Computed values

diffusion of the N vacancy along the Σ3 (111)[1-10] symmetric tilt grain boundary in rock-salt TiN was studied in r²SCAN (remark: not checked against measurements), where its defect segregation energy with respect to bulk TiN (negative = bound) equals -0.08 eV.